Calculated properties

formula; space group; system; theory; remark; result
HfIn2; I41/amd; -; PBEsol; -; E_form -0.20 eV per atom
uranium trisilicide; Pm-3m; (111) face, 11.5 Å slab; HSEsol; doubtful: it includes the strain energy of another functional's geometry; specific surface energy 1.72 J/m²
YZrBi; I4/mmm; (100) face, 4.3 Å slab; HSE06; -; average DOS within approximately ±0.2 eV of the Fermi level 1.024 states/eV per atom
Y12In3Al; P4/mmm; neutral In-on-Y antisite (site 5 of 5), 32-atom cell, from the pure elements; PET-OMAD-S (machine-learned potential); -; E_f -0.55 eV
CoNi2Ga6; P-3m1; neutral Ni vacancy, 36-atom cell, from the pure elements; PBEsol; -; E_f 1.06 eV
PdCo2Ta4Se12; C2/m; sheet, 2 layers; MS-B86bl; -; work function 5.11 eV
Ba2SrS3; P-3m1; (10-10) face, 11.4 Å slab; HSE06; -; theoretical energy band gap 2.07 eV
Hf3ZrSeTe7; -; atomically thin sheet; HSE06; -; "theoretical largest Eg near the Fermi energy 0.266 eV; theoretical energy of the lowest unoccupied state relative to the highest occupied state 0.266 eV"
Hf4CuGaC2; P-6m2; nickel dopant on a copper site, 1/4 substitution; HSE06; -; average DOS within approximately ±0.4 eV of the Fermi level 0.360 states/eV per atom
Ti4TaRu3Cu2; Cm; -; TASK; -; average DOS within approximately ±0.4 eV of the Fermi level 0.556 states/eV per atom
LiLa2FeO6; R-3; rhodium dopant on an iron site, 1/4 substitution; r2SCAN+rVV10; not the ground state; energy of substitution 2.68 eV
Rh5AuIn4; P4/mmm; palladium dopant on a rhodium site (next to 8 In and 6 Rh), 1/20 substitution; PBEsol; -; average DOS within approximately ±0.4 eV of the Fermi level 0.565 states/eV per atom
MgAu2Bi; P4/mmm; (110) face, 4.8 Å slab; HSE06; -; average DOS within approximately ±0.2 eV of the Fermi level 0.379 states/eV per atom
Mn4Al3; -; (001) film, about 10 Å thick ({100} on the underlying cubic axes), with Ga for the outermost Al; PBEsol+DMFT; -; "largest persistent d-electron local moment in the paramagnet 0.953 μB; maximum equal-time d-shell moment 2.192 μB; quasiparticle mass enhancement 1.851"
Ag4TeSeS4; Cm; -; r2SCAN; -; average volume per atom 19.9 A^3/atom
In2SnS5; P1; Se substituting for S (site 2 of 5), 1 in 20; r2SCAN+SOC; doubtful: it includes the strain energy of another functional's geometry; energy of substitution 0.07 eV
NiPdAuZn; Pmmm; -; HSE06; doubtful: the cell isn't fully relaxed; bulk modulus B 141 GPa
layered antiperovskite Na4OI2; -; (100) face, 4.6 Å slab; MS-PBEl; -; ionisation energy 4.27 eV
SrHgO2; R-3m; (11-20) face, 11.5 Å slab; HLE17; -; ionisation energy 5.65 eV
ScAl2CNO; R-3m; arsenic dopant on an oxygen site, 1/8 substitution; PBEsol; -; energy of substitution 7.96 eV
YZnPS; -; neutral phosphorus-on-sulfur antisite defect in a sheet, 32-atom host supercell, chemical potentials taken from the elemental phases; HSE06; doubtful: it includes the strain energy of another functional's geometry; E_f 3.37 eV
Ca3Au4Ge2; C2/m; (110) surface, 8.2 Å film; r2SCAN; -; average DOS within approximately ±0.2 eV of the Fermi level 0.362 states/eV per atom
RhCo5Ni2; Pmmn; (100) surface, 10.1 Å film; HSE06; -; work function 4.49 eV
ZrTi2SiO8; Cmmm; (100) surface, 9.5 Å film; N12; -; theoretical energy band gap 1.49 eV